First-principles data

ordered Sn0.125Ge0.125Si0.75 (Cm, #8), Cm-ordered, unlike-pair fraction 50%
functional: DFT-PBE
ΔE relative to the P-42m configuration: -3.288 meV/atom